Simulation summary

GeSi2 (Cm), uniaxial strain ε = +2% along [100]; Tersoff (force field); strain energy: 3.614 meV/atom; uniaxial stress (+ tensile, − compressive): 2.796 GPa
4H-gallium selenide, -1.2% (0001) biaxial strain; CHGNet 0.3.0+D3(BJ) (machine-learned potential); strain energy: 1.377 meV/atom; average of the two in-plane principal stresses (tension taken as positive): -0.834 GPa
GeSc2Se2Te2 (I-4m2), -0.75% biaxial strain in the (001) plane; MACE-MPA-0 (machine-learned potential); strain energy: 1.304 meV/atom; average of the two in-plane principal stresses (tension taken as positive): -1.061 GPa
Zn3CdS2Te2 (Cmm2), +1% (010) biaxial strain; r2SCAN; strain energy: 1.422 meV/atom; average of the two in-plane principal stresses (tension taken as positive): 0.999 GPa
HgCdS2 (P63mc), +1.5% shear strain between [0001] and [11-20]; LDA; strain energy: 0.229 meV/atom; shear stress: 0.203 GPa
Fe5Co6Pt (Pmmm), +3.6% shear strain between [100] and [001]; EAM (force field); strain energy: 6.017 meV/atom; shear stress: 4.707 GPa
Ga5P3As2 (R3m), +2.4% biaxial strain in the (0001) plane, other dimensions held; PET-MAD-S 1.6+D3(BJ) (machine-learned potential); strain energy: 13.26 meV/atom; average of the two in-plane principal stresses (tension taken as positive): 4.025 GPa
Al2GaPAs2 (P3m1), +1.5% [0001] uniaxial strain, lateral dimensions fixed; GFN1-xTB (tight binding); strain energy: 1.876 meV/atom; uniaxial stress (+ tensile, − compressive): 1.791 GPa
YbSi (Cmcm), uniaxial strain ε = +1.6% along [100]; MACE-MPA-0 (machine-learned potential); strain energy: 1.564 meV/atom; uniaxial stress (+ tensile, − compressive): 1.373 GPa
β-Ta (P42/mnm), +1% biaxial strain in the (001) plane; SevenNet-0 (machine-learned potential); strain energy: 2.116 meV/atom; average of the two in-plane principal stresses (tension taken as positive): 1.760 GPa
boron nitride, freestanding sheet, both in-plane lattice constants changed by +3%; PET-MAD-S 1.6 (machine-learned potential); strain energy: 44.90 meV/atom; average in-plane stress (tensile positive): 8.348 N/m
Li2Pt7Pd7 (C2), +1.5% biaxial strain in the (001) plane, other dimensions held; PET-OMat-S (machine-learned potential); strain energy: 7.832 meV/atom; average of the two in-plane principal stresses (tension taken as positive): 5.384 GPa
Si2GeSn (P3m1), uniaxial strain ε = +0.5% along [0001]; GFN1-xTB (tight binding); strain energy: 0.234 meV/atom; uniaxial stress (+ tensile, − compressive): 0.566 GPa
GaIn3S6 (R3), uniaxial strain ε = -0.75% along [11-20]; PET-OMAD-S+D3(BJ) (machine-learned potential); strain energy: 0.309 meV/atom; uniaxial stress (+ tensile, − compressive): -0.658 GPa
Ni6CoMn (Pmm2), uniaxial strain ε = +4.5% along [001]; PET-OMat-S (machine-learned potential); strain energy: 15.02 meV/atom; uniaxial stress (+ tensile, − compressive): 9.447 GPa
Cd5PbS3Se3 (Cm), +0.75% shear, axes [100] and [010]; PBEsol; strain energy: 0.028 meV/atom; shear stress: 0.046 GPa
Pt2GeSi (Pmma), +1% (001) biaxial strain; PBEsol (remark: doubtful); strain energy: 2.065 meV/atom
MnCo (Pm-3m), -1.5% biaxial strain in the (111) plane; MEAM (force field); strain energy: 5.354 meV/atom; average of the two in-plane principal stresses (tension taken as positive): -5.094 GPa
As2Se3 (C2/m), -1% biaxial strain in the (100) plane; PBE+D3(BJ); strain energy: 1.505 meV/atom; average of the two in-plane principal stresses (tension taken as positive): -1.074 GPa
SnSiO4 (Cmmm), ε_biax = -3% in the (001) plane, all other strains zero; PBE+D3(BJ); strain energy: 30.38 meV/atom; average of the two in-plane principal stresses (tension taken as positive): -17.24 GPa
GaScIn2O6 (R3), uniaxial strain ε = -1.6% along [11-20]; PET-OMat-S (machine-learned potential); strain energy: 1.891 meV/atom; uniaxial stress (+ tensile, − compressive): -3.069 GPa
Ti2ZrBa3O9 (P4/mmm), +1.5% (100) biaxial strain; rigid-ion Morse (force field); strain energy: 5.604 meV/atom; average of the two in-plane principal stresses (tension taken as positive): 4.304 GPa
AlGa2P3 (P3m1), uniaxial strain ε = +2.4% along [1-100]; PBE; strain energy: 4.769 meV/atom; uniaxial stress (+ tensile, − compressive): 3.016 GPa
hcp Cu (P63/mmc), +1% uniaxial strain along [11-20]; MACE-MPA-0 (machine-learned potential); strain energy: 0.440 meV/atom; uniaxial stress (+ tensile, − compressive): 1.141 GPa
petedunnite (CaZnSi2O6) (C2/c), +0.75% shear strain between [100] and [010]; rigid-ion Morse (force field); strain energy: 0.096 meV/atom; shear stress: 0.369 GPa
cubic tin dioxide (Pa-3), +2% (111) biaxial strain; CHGNet 0.3.0 (machine-learned potential); strain energy: 7.470 meV/atom; average of the two in-plane principal stresses (tension taken as positive): 5.059 GPa
CuLaSTe (P21/c), -1.5% (010) biaxial strain; PBEsol; strain energy: 4.224 meV/atom; average of the two in-plane principal stresses (tension taken as positive): -1.969 GPa
SiPBr (Ima2), +2% uniaxial strain along [001]; LDA (remark: doubtful: it relaxed to a cell whose proportions differ from the given one's by over 8%); strain energy: 0.423 meV/atom; uniaxial stress (+ tensile, − compressive): 0.282 GPa
MoW7 (P-4m2), uniaxial strain ε = +1% along [110]; PET-MAD-S 1.6 (machine-learned potential); strain energy: 1.357 meV/atom; uniaxial stress (+ tensile, − compressive): 2.711 GPa
MoV3O8 (C2/m), +1.5% biaxial strain in the (001) plane; SevenNet-l3i5 (machine-learned potential); strain energy: 3.082 meV/atom; average of the two in-plane principal stresses (tension taken as positive): 3.043 GPa
W2S3Se (P-3m1), +2.4% biaxial strain in the (0001) plane; GFN1-xTB (tight binding); strain energy: 13.77 meV/atom; average of the two in-plane principal stresses (tension taken as positive): 5.047 GPa
LaCsS2 (R-3m), +2% (0001) biaxial strain; PBE; strain energy: 5.620 meV/atom; average of the two in-plane principal stresses (tension taken as positive): 1.471 GPa